Computed values

We ran DFT (PBEsol) on a (010)-oriented surface of Zn$_{16}$SbSe$_{15}$ in Cm and found that its surface energy is 0.36 J/m2.
We ran r2SCAN meta-GGA on the (111) surface of HoPt7 in Fm-3m and found that its surface energy is 1.54 J/m2.
When a (010)-oriented surface of WSi$_{15}$C$_{16}$ in Cm is calculated with r2SCAN meta-GGA, the surface energy is 2.53 J/m2.
We ran r2SCAN+rVV10 on a (213)-oriented surface of K$_{2}$TeBr$_{2}$Cl$_{4}$ in I4/m and found that its surface energy is 0.19 J/m2.